Computed values

compound & symmetry & system & functional & remark & result & experiment \\
\hline
GeSSe & P3m1, No. 156 & 2D form, 2 monolayers & PBE+D3(BJ) & doubtful & work function Φ 5.99 eV & - \\
TaW₂Mo₂N₅ & P6̄m2, No. 187 & - & DFT (PBE) & - & density of states N(E) averaged over approximately E_F ± 0.4 eV 0.503 states/eV per atom; polycrystalline shear modulus in the Voigt-Reuss-Hill approximation 168.7 GPa; Hill-averaged Young's modulus 436.1 GPa; single-crystal elastic constant C11 612.3 GPa; single-crystal elastic constant C12 179.7 GPa; single-crystal elastic constant C13 221.6 GPa & - \\
diindium pentatelluride (In₂Te₅) & I4/m, No. 87 & (100) slab, 12.0 Å slab & DFT (r2SCAN) & doubtful: it includes the strain energy of another functional's geometry & specific surface energy 0.18 J m-2 & - \\
NiAl₂(100) slab & C2/m, No. 12 & 6.3 Å slab & DFT-LDA & - & work function Φ 4.51 eV & - \\
MnBi2Se4 & P-1 & neutral Bi-on-Mn antisite (site 1 of 2), 28-atom cell & DFT (PBEsol) & not the ground state; doubtful: the moment doesn't fit the electron count, so bands are partly filled on this k-mesh & net spin magnetization integrated over the cell 14.49 μB; maximum site-projected spin moment 4.063 μB & - \\
rhombohedral elemental antimony & - & neutral single vacancy (V_{Sb}), 32-atom simulation cell, with respect to the elemental phases & TPSS & doubtful: it includes the strain energy of another functional's geometry & formation enthalpy 1.23 eV & Sb (rhombohedral, R-3m): vacancy formation energy 1.4 eV \\
LaTi₂BiO₆ & R32, No. 155 & Cl substitutional on O (Cl_{O}) (3-fold site), substituted fraction x = 1/18 & DFT (PBEsol) & - & density of states N(E) averaged over approximately E_F ± 0.4 eV 0.445 states/eV per atom & - \\
AgPdAl₂(110) slab & Fm3̄m, No. 225 & 8.9 Å slab & DFT (PBE) & - & specific surface energy 0.81 J m-2 & - \\
α-MoB2 & P6/mmm & O substituting for B, 1 in 16 & DFT (r2SCAN) & - & energy of substitution 1.27 eV & - \\
InGaS2 & Pmn21 & (100) surface, 3.8 Å film & HSEsol & - & VBM depth below vacuum 6.16 eV & - \\
W3Ag & Cmmm & (010) surface, 8.8 Å film & DFT (PBE) & doubtful: it includes the strain energy of another functional's geometry & specific surface energy 2.30 J m-2 & - \\
ReSTe & I4̄m2, No. 119 & neutral S monovacancy (V_{S}), 24-site supercell & DFT (PBEsol) & doubtful & net spin magnetization integrated over the cell 0.351 μB; maximum site-projected spin moment 0.248 μB & - \\
PtPdTe4 & P21/c & (010) surface, 9.9 Å film & LAK & - & work function Φ 4.41 eV & - \\
MgCoO₂(100) slab & Pmn2₁, No. 31 & 9.8 Å slab & DFT (PBE) & not the ground state & specific surface energy 0.91 J m-2 & - \\
Mo₄SeS₇ & Cm, No. 8 & neutral Se-on-S antisite (Se_{S}) (site 2 of 7), 24-site supercell & PBE+D3(BJ) & - & avg. 1NN radial relaxation around the defect (+ outward, − inward) 0.026 Å; maximum atomic displacement in the host lattice 0.038 Å & - \\
IrO2 & P42/mnm & Al substituting for Ir, 1 in 8 & DFT (PBEsol) & - & density of states N(E) averaged over approximately E_F ± 0.4 eV 0.443 states/eV per atom & - \\